DFT results

Task: estimate the LDA result for vacancy-ordered double perovskite cesium hexaiodoplatinate(IV) (+1.6% isotropic strain within the (111) plane).
Answer: strain energy per atom 2.666 meV/atom and avg. in-plane stress (+ = tension) 0.698 GPa

Task: estimate the PBE result for CoCuNiPt (Pmmm) (+0.75% isotropic strain within the (100) plane).
Answer: net magnetization 0.68 μ_B/atom

Task: estimate the PBE result for rock-salt LaS (Fm-3m).
Answer: a 5.878 Å, D_calc 5.592 g/cc, average nearest-neighbor distance 2.939 Å, minimum first-shell distance around La 2.939 Å and largest La–ligand distance in the first coordination shell 2.939 Å
As measured, LaS (Fm-3m) has a = 5.842 Å (NaCl type) and a density of 5.61 g/cm³ (cubic, 298 K).

Task: estimate the r2SCAN result for Ti2Ni2GeSi (P21/m) (-1% biaxial strain in the (010) plane).
Answer: atomic volume 13.2 Å3/atom

Q: What does revPBE give for Ag3In3GaSb (Pm) (on the lattice of Ag3In3SnSb)?
A: The average DOS within approximately ±0.2 eV of the Fermi level is 0.329 states/eV per atom.

Task: estimate the EAM (force field) result for Fe4Ni3Pt (Cmmm) (uniaxial strain ∥ [010]: +2%).
Answer: atomic volume 11.5 Å3/atom

Task: estimate the PBE+D3(BJ) result for As4Cl3P3 (Pc) (+1.5% isotropic strain within the (001) plane).
Answer: harmonic mean of the directional hole effective masses 1.658 m_0

Q: What does PBE+D3(BJ) give for AgF6Ge (P-1) (remark: doubtful: it includes the strain energy of another functional's geometry)?
A: The ΔEf is -1.88 eV per atom.

Q: What does PBE give for InN8Sc6Y (Cmmm)?
A: The atomic volume is 12.1 Å3/atom.

Q: What does PBEsol give for AlCoIrTi (P4mm) (in the TiCoNiAl lattice)?
A: The average DOS within approximately ±0.2 eV of the Fermi level is 0.629 states/eV per atom and the Fermi-surface average of vF is 2.593 10⁵ m/s.

Q: What does r2SCAN+D3(BJ)-ATM give for calcite CaCO3 (R-3c)?
A: The lowest zone-centre optic mode frequency (negative when imaginary) is 92.78 1/cm, the orientationally averaged electronic relative permittivity εr,∞ is 2.634, the n∞ (orientational average) is 1.623 and the birefringence (ne − no) is -0.172.
When it is measured, the electronic permittivity is 2.683 (calcite, in the basal plane, extrapolated from visible refractive index, refractive index dispersion), the refractive index is 1.6 (calcite, at 589 nm, single value) and the size of the birefringence is 0.172 (chalk pigment).

Q: What does PBE give for InN2Sc (P4/mmm) (uniaxial strain ∥ [001]: -0.75%)?
A: The lowest zone-centre optic mode frequency (negative when imaginary) is 144.8 1/cm.

Task: estimate the PBE result for GeHfO3 (Pm-3m).
Answer: ΔEf -2.25 eV per atom

Q: What does SevenNet-l3i5 (machine-learned potential) give for rock-salt magnesium monoxide?
A: The maximum zone-centre vibrational frequency of the computational cell is 538.3 1/cm.

Q: What does PBEsol give for AsGa3Sb2 (I-4m2) (uniaxial strain ∥ [001]: +1.2%)?
A: The a is 4.211 Å, the lattice parameter c is 18.05 Å, the D_calc is 5.474 g/cc, the average nearest-neighbor distance is 2.569 Å, the minimum first-shell distance around Ga is 2.511 Å and the largest Ga–ligand distance in the first coordination shell is 2.629 Å.

Q: What does PBEsol give for Fe5Ni3 (C2) (-4.5% uniaxial strain along [010], other dimensions held)?
A: The net magnetization is 1.67 μ_B/atom.
As measured, unstrained Fe0.625Ni0.375 (alloy) has a saturation moment per atom of 1.914 μB (2 K, mean moment, mainly fcc).